Simulation summary

MgCdGe$_2$P$_4$ (space group I$\bar{4}$) (biaxially strained by +1.2% in the (001) plane) was studied in DFT (PBEsol), where its unit cell dimension a equals 5.802 Å, its lattice parameter c equals 10.54 Å, its density equals 3.798 g/cm3, its average nearest-neighbor distance equals 2.388 Å, its shortest center-to-vertex distance in the Mg coordination polyhedron equals 2.535 Å and its maximum distance from Mg to its first-shell neighbors equals 2.535 Å.
Within DFT (PBEsol), CoNiTe$_2$ (space group P$\bar{3}$m1) (-2% axial strain in the [0001] direction) is found to have a frequency of the lowest Γ-point optical mode (negative values denote imaginary frequencies) of 81.72 cm^-1.
Ti$_3$VO$_8$ (space group C2/m) was studied in DFT (PBEsol), where its calculated electronic band gap equals 0.0 eV.
Within HSE06@PBE, K$_2$PdCl$_6$ (potassium hexachloropalladate(IV)) (space group Fm$\bar{3}$m) is found to have a calculated electronic band gap of 2.4 eV.
SnPb$_3$Se$_2$Te$_2$ (space group Pm) was studied in DFT (PBEsol) (remark: doubtful: it includes the strain energy of another functional's geometry), where its formation energy per atom equals -0.4 eV atom⁻¹.
Sr$_2$HfSnO$_6$ (space group I4/m) was studied in DFT (PBE) (remark: doubtful: it includes the strain energy of another functional's geometry), where its formation energy per atom equals -2.7 eV atom⁻¹.
Mg2GeSiO6 (space group R3) was studied in mBJ, where its conduction-band effective mass equals 0.49 m0.
Within MACE-MPA-0 (machine-learned potential), TaWN$_2$ (space group P4/mmm) is found to have a formation energy per atom of -0.4 eV atom⁻¹.
Within DFT (PBEsol), PbSi5C3Ge3 (space group P3m1) is found to have a unit cell dimension a of 3.593 Å, a lattice parameter c of 18.02 Å, a density of 4.960 g/cm3, an average nearest-neighbor distance of 2.084 Å, a shortest center-to-vertex distance in the Si coordination polyhedron of 1.871 Å and a maximum distance from Si to its first-shell neighbors of 2.374 Å.
Within DFT (PBEsol), MgZn3O4 (space group Cm) (-2.4% biaxial strain in the (100) plane) is found to have a frequency of the lowest Γ-point optical mode (negative values denote imaginary frequencies) of 90.96 cm^-1.
Sr$_2$PbSnO$_6$ (space group Fm$\bar{3}$m) was studied in rSCAN (remark: doubtful: it includes the strain energy of another functional's geometry), where its formation energy per atom equals -2.2 eV atom⁻¹.
smithsonite (ZnCO3) (space group R-3c) (at 15 GPa) was studied in HSE06@PBE, where its calculated electronic band gap equals 6.1 eV.